bare MgO(100), surface Mg atom (bonded to 5 O, and to C of the adsorbate; level with the adsorbate-free surface's top heavy atom) beside intact adsorbed hexafluoroacetylacetone (enol), coverage 0.71 per nm²
functional: HSE06 ΔSCF on r²SCAN+rVV10 geometries
remark: its lab check passed, but had no case like this; at best metastable, as a reacted form is lower; a bond of the surface opens
Mg 2p3/2 relative binding energy (substrate line set to zero): 0.57 eV